Calculated properties

formula  space group  functional  result
CrFe2GaTi2  C2/m  r2SCAN meta-GGA  mass density 6.68 g/cc; cohesive energy 4.33 eV atom⁻¹; density of states at the Fermi energy 0.545 per eV per atom
Li2N5Ti2V  Cc  r2SCAN meta-GGA  mass density 3.60 g/cc; decomposition energy (negative if stable) 39 meV/atom; cohesive energy 5.45 eV atom⁻¹